Calculated properties

N12 predicts that Cu4MnSe4 [I-42m] (at 16 GPa) has a mean density of states in a window of roughly ±0.2 eV centred on EF of 0.312 states/eV per atom, an electron spin polarization in an energy window around EF of 99.95 % and a maximum site-projected spin moment of 2.798 Bohr magnetons.

HSE06 gives monoclinic ordered Zn0.75Cd0.25S0.25Te0.75 [No. 8] an isotropic aggregate VP of 3.877 km s⁻¹, a shear sound speed (polycrystalline) of 2.065 km s⁻¹ and a Debye temperature derived from elastic moduli of 226.4 K.

HSE06 predicts that ZnZr3N [Pmmm] has a mean density of states in a window of roughly ±0.2 eV centred on EF of 0.399 states/eV per atom.

r2SCAN gives tetragonal Ca3PN3 [No. 123] a V/N of 15.3 Å^3/atom.